Calculated properties

When the (151) surface of Nd3Ni2Sn7 (Cmmm) (ending in Ni over NdSn3) is calculated with r2SCAN meta-GGA, the E_surf is 0.8 J/m^2.